Computed values

Formula; Space group; System; Method; Result
Cs4Sn3PbSb4; P3m1; -2.4% biaxial strain in the (10-10) plane; HSE; lowest zone-centre optic mode frequency (negative when imaginary) 32.45 cm⁻¹
iron sulfide (FeS); P4/nmm; -; HSE06+D3(BJ); lowest zone-centre optic mode frequency (negative when imaginary) 271.8 cm⁻¹
Pd2Cu; I4/mmm; on the lattice of Au2Cu; EAM (force field); lowest zone-centre optic mode frequency (negative when imaginary) 91.14 cm⁻¹
CdZnSSe; Cm; at 1.5 GPa; r²SCAN; "lowest zone-centre optic mode frequency (negative when imaginary) 38.49 cm⁻¹; average ε_∞ 5.871; n_∞ (orientational average) 2.423"
Au2HPS4; P1; -; GGA-PBEsol; "lowest zone-centre optic mode frequency (negative when imaginary) 46.67 cm⁻¹; average ε_∞ 6.384; n_∞ (orientational average) 2.527"
GaScCO; R-3m; on the lattice of ScAlCO; r²SCAN; lowest zone-centre optic mode frequency (negative when imaginary) 106.1 cm⁻¹
AlGa3P2Sb2; Cmm2; +4.5% uniaxial strain along [001], other dimensions held; SevenNet-0 (machine-learned potential); lowest zone-centre optic mode frequency (negative when imaginary) 61.50 cm⁻¹
Ga2Al2BAs5; R3m; -; PET-OMAD-S (machine-learned potential); lowest zone-centre optic mode frequency (negative when imaginary) 42.82 cm⁻¹